Calculated properties

Within PBE, ScTiN2 (space group P4/mmm, no. 123) (P4/mmm order with 22% unlike pairs) is found to have an energy of formation of -1.8 eV per atom.
Within LDA, WTi2VO8 (space group Cmm2, no. 35) (remark: doubtful) is found to have an energy of formation of -3.2 eV per atom.
Zn6SnPbO2 (space group Fm-3m, no. 225) was studied in LDA (remark: doubtful: it includes the strain energy of another functional's geometry), where its energy of formation equals -0.1 eV per atom.
CaF2-type nickel disilicide was studied in PBEsol, where its energy of formation equals -0.5 eV per atom. When it is measured, the formation enthalpy is -20.7 kcal/mol (CaF2 type).
Sr2HfNbO6 (space group P4/mmm, no. 123) was studied in rVV10, where its energy of formation equals -3.3 eV per atom.
Y2In3N5 (space group Immm, no. 71) was studied in PBE, where its energy of formation equals -0.7 eV per atom.
Within SevenNet-0 (machine-learned potential), YSc4N5 (space group R-3m, no. 166) is found to have an energy of formation of -1.9 eV per atom.
Within LDA, ordered Hg0.6Zn0.4Se0.4Te0.6 (space group R3m, no. 160) (remark: doubtful: it includes the strain energy of another functional's geometry) is found to have an energy of formation of -0.2 eV per atom.
Cd4Mg2S3Se3 (space group P-3m1) was studied in r2SCAN, where its energy of formation equals -1.0 eV per atom.
Within rev-vdW-DF2, Mo3SnS8 (space group P-6m2, no. 187) is found to have an energy of formation of -0.7 eV per atom.
Within PBE, InGaAs2 (space group P3m1) is found to have an energy of formation of -0.3 eV per atom.
ScInAlN3 (space group Cm, no. 8) (Cm order with 29% unlike pairs) was studied in LDA, where its energy of formation equals -1.3 eV per atom.
Na2GaBC2 (space group P-6m2) was studied in PBEsol (remark: doubtful), where its energy of formation equals 0.5 eV per atom.
Fe3Co2 (space group C2/m, no. 12) was studied in PBE, where its energy of formation equals 0.0 eV per atom.
Within LDA, SrPbTi2O6 (space group P4/mmm) (remark: doubtful: it includes the strain energy of another functional's geometry) is found to have an energy of formation of -3.2 eV per atom.
Rb2SrSnIBr5 (space group Pmmm, no. 47) was studied in PBE+D3(BJ) (remark: doubtful: it includes the strain energy of another functional's geometry), where its energy of formation equals -1.8 eV per atom.